Simulation summary

isolated neutral Be–Cd diatomic system, lowest state found, referenced to the free atoms / scalar-relativistic CCSD(T) (remark: not checked against measurements) / interatomic potential at 1.6 Å: 4.969 eV / interatomic potential at 1.8 Å: 2.611 eV / interatomic potential at 2 Å: 1.339 eV / interatomic potential at 2.4 Å: 0.270 eV / interatomic potential at 2.6 Å: 0.113 eV
(111) orthorhombic NiSi surface (space group Pnma, no. 62), outer planes as cut: Si/Ni/Si2/Ni at depths of 0.0/0.2/0.4/0.6 Å, axes: 5.2 × 3.4 × 5.6 Å / optB88-vdW//rev-vdW-DF2 (remark: not checked against measurements) / vacuum work function: 4.9 eV; vs measured: NiSi (Pnma): work function = 4.82 eV
amorphous organosilicate dielectric (SiCOH) averaging 0.67 methyl groups per silicon atom (simulated as Si27C18O45H54), reaction Si-CH3 + H2S → Si-SH + CH4 of one molecule with one Si-CH3 bond, one representative site, d(Si–C) = 1.84 Å, attacked Si bound to 3 O + 1 C, leaving C to 3 H + 1 Si, ∠Si–C–X = 111°, 111°, 111° / r²SCAN on r²SCAN+rVV10 geometries (remark: barely checked against measurements; the glass is a bond-switching model; probably about 0.2 eV too low, to judge by coupled cluster on molecules) / transition state energy E_TS (referenced to the free gas and pristine glass): 2.54 eV / ΔE‡ relative to the molecule's lowest minimum beside the bond: 2.38 eV
BaNiO3-type BaS3Ti, structure optimized with r2SCAN / LAK + Boltzmann transport with a constant mean free path (remark: not checked against measurements; its Fermi surface is small, so slight doping could change this greatly; it has a gap, or nearly one, in some functional, so may be no metal) / transverse orbital magnetoresistance Δρ/ρ at Bλ = 100 T nm (averaged over three axes): 4.2 % / transverse orbital magnetoresistance Δρ/ρ at Bλ = 1000 T nm (averaged over three axes): 230 % / three-axis-averaged longitudinal orbital magnetoresistance at Bλ = 100 T·nm: 0.75 % / three-axis-averaged longitudinal orbital magnetoresistance at Bλ = 1000 T·nm: 3.2 %
β-Si3N4(0001) surface with 6.0 NH2 and 6.0 NH groups per nm², C atom (in C12H30HfN3; bonded to 3 H and C; one of 6 alike) of the adsorbed product of the step N-H* + Hf(NEt2)4 → N-Hf(NEt2)3* + HNEt2, coverage 0.67 × 10¹⁴ cm⁻² / r²SCAN ΔSCF on r²SCAN+rVV10 geometries (remark: its lab check passed, but had no case like this; the product may have lower forms) / C 1s XPS binding energy referred to the vacuum level of the surface before adsorption and calibrated to a single measured peak: 288.85 eV
bare Mo(110), reaction Hf(NEtMe)4 → Hf(NEtMe)3* + NEtMe* (Hf(NEtMe)4 = tetrakis(ethylmethylamido)hafnium), 1.12 nm² cell / rev-vdW-DF2//r²SCAN+rVV10 (remark: not checked against measurements) / energy of the adsorbed products relative to the separated reactants, with surface annealing: -3.09 eV
amorphous HfO2 with 6.7 OH groups/nm², C atom (bonded to H, O and 2 C) of intact adsorbed AlMe2(OiPr), coverage 0.84 × 10¹⁴ cm⁻² / r²SCAN ΔSCF on r²SCAN+rVV10 geometries (remark: not checked against measurements; one small patch, and a learned potential made the glass) / chemical shift of the C 1s binding energy against C with H, O and 2 C neighbours in a free dimethylaluminium isopropoxide (DMAI) molecule: -1.11 eV / initial-state part of the C 1s shift (relative to C bonded to H, O and 2 C in gaseous AlMe2(OiPr)): 0.07 eV / final-state (screening) part of the C 1s shift (relative to C bonded to H, O and 2 C in gaseous AlMe2(OiPr)): -1.18 eV
asymmetric 27.8° grain boundary (2 -8 7)/(-10 4 1) (Σ13) in fcc Ir / r²SCAN + Landauer transport (remark: this method missed its lab check) / specific resistance: 0.549 fΩ m² / mean electron reflection probability for incidence from the (2 -8 7) grain: 52.1 % / mean electron reflection probability for incidence from the (-10 4 1) grain: 53.1 % / G/A (Landauer): 0.9573 ×10¹⁵ S/m²
Al on the Ni sublattice at the Σ7 (321)[-111] symmetric tilt GB of CsCl-ordered NiAl, antisite atoms at a planar density of 1 per 0.92 nm² / GGA-PBEsol (remark: not checked against measurements) / lowest segregation energy, referenced to a substitutional site in bulk NiAl (negative values favour segregation): -0.94 eV
a-InGaZnO4 cooled at a rate of 270 × 10¹² K/s, In atom (bonded to 5 O; 3.54 Å from the defect) at an O vacancy (charge +2; the missing O was bonded to 3 In and 1 Ga; nearest metals In at 2.0 Å, In at 2.2 Å, Ga at 2.8 Å, In at 2.8 Å and In at 3.5 Å) / r²SCAN (remark: not checked against measurements; a learned potential made the glass; the structure isn't a minimum in HSE06; includes a lasting rearrangement of the glass; without the cell's charged background, about 0.2 eV higher per unit of positive charge; with the core hole its sign may differ) / In 1s binding energy shift without final-state effects, relative to the In average in the defect-free film: -0.28 eV / initial-state In 1s core-level binding energy shift relative to the same atom in the defect-free structure: -0.08 eV
α-cristobalite SiO2(101) with 4.9 single silanols per nm², O atom (bonded to C and Hf; one of 4 alike) of intact adsorbed Hf(OiPr)4, coverage 0.61 per nm² / r²SCAN ΔSCF on r²SCAN+rVV10 geometries (remark: its lab check passed, but had no case like this; at best metastable, as a reacted form is lower) / O 1s XPS binding energy referred to the vacuum level of the surface before adsorption and calibrated to a single measured peak: 536.21 eV / E_B(O 1s) − E_B(substrate O 1s): -1.77 eV / O 1s CLS in the initial-state approximation, relative to the substrate peak: -1.11 eV / final-state term of ΔE_B(O 1s) relative to the substrate peak: -0.66 eV
4H-CSi (space group P63mc, no. 186), manganese-on-carbon substitution, 4H phase, quasicubic C site, +2 charge state, spin moment 3 μ_B, Mn displaced into an interstitial–vacancy-like configuration, without scattering by free carriers, direction-averaged / r²SCAN + T-matrix and Boltzmann transport (remark: this method missed its lab check on dopants that give free carriers; the defect's scattering is probably a little low; leaves out scattering by the defect's spin or reorientation) / lattice thermal conductivity at 300 K for a defect concentration of 1 × 10¹⁷ cm⁻³: 425 W m⁻¹ K⁻¹ / phonon heat conductivity for 1 × 10¹⁸ defects per cubic centimetre at 300 K: 402 W m⁻¹ K⁻¹ / lattice thermal conductivity at 300 K for a defect concentration of 1 × 10¹⁹ cm⁻³: 296 W m⁻¹ K⁻¹ / phonon thermal conductivity at 300 K and a defect density of 1 × 10²⁰ cm⁻³: 144 W m⁻¹ K⁻¹
cubic AlAs4In3 (space group P-43m, no. 215), boron interstitial defect, atomically ordered alloy / HSE / r_min(B–As), charge state q = +3: 2.06 Å / r_min(B–As), charge state q = +1: 1.85 Å
an isolated pair of neutral He and Os atoms, lowest electronic state found, spin-unrestricted / scalar-relativistic r²SCAN / ⟨S²⟩ at 0.1 Å: 2.00 / ⟨S²⟩ at 0.125 Å: 2.00 / ⟨S²⟩ at 0.15 Å: 2.00 / ⟨S²⟩ at 0.2 Å: 2.00 / ⟨S²⟩ at 0.25 Å: 2.00 / ⟨S²⟩ at 0.3 Å: 2.00
Ru-substituted tetragonal WSi2(112) (Si-terminated, one Si → Ru, site depth 0.5 Å) / rev-vdW-DF2 (remark: this method missed its lab check on pure metals) / ΔE_sub (Ru from Ru(s), Si to Si(s)): 0.58 eV / solute segregation energy (zero at the corresponding site 4.4 Å deep, negative where this site is more stable): -1.82 eV
pristine p(2×2)-reconstructed Si(100) with buckled dimers, surface Si atom (bonded to 3 Si, and to C of the adsorbate; 0.3 Å below the adsorbate-free surface's top heavy atom; one of 2 alike) beside reacted Pt(MeCp)Me3 (split into C8H13Pt (on Si) and CH3 (on Si)), coverage 0.85 × 10¹⁴ cm⁻² / HSE06 ΔSCF on r²SCAN+rVV10 geometries (remark: its lab check passed, but had no case like this; other products may be lower) / Si 2p3/2 XPS binding energy referred to the vacuum level of the surface before adsorption and calibrated to a single measured peak: 104.53 eV / E_B(Si 2p3/2) − E_B(substrate Si 2p3/2): 0.24 eV